r2SCAN gives Zr₂AlSe (space group #63) a reflectance at a wavelength of 450 nm of 41 %, a reflectance at a wavelength of 550 nm of 46 %, a reflectance at a wavelength of 633 nm of 48 % and a reflectance at a wavelength of 650 nm of 48 %. r2SCAN+rVV10 shifted to the HSE06 gap gives Cs₂Nd₂PaS₆ (space group #12) a long-wavelength refractive index of 2.11, a clamped-ion dielectric permittivity ε(∞) of 4.46, a RI at 589 nm of 2.32, a birefringence Δn at long wavelengths of 0.169, a Δn(589 nm) of 0.545 and a direct absorption onset at α = 1 μm⁻¹ of 1.90 eV.